Calculated properties

Calculations on Ca6MgAl2 (space group Immm) with r²SCAN yield an Al–Al nearest-neighbor distance of 2.62 Å, a minimum calcium–aluminum bond distance d_min of 3.19 Å and a minimum calcium–magnesium bond distance d_min of 3.49 Å.

With r²SCAN, we obtain for ZrAg2 (space group P6/mmm) an E_form of -0.1 eV/atom.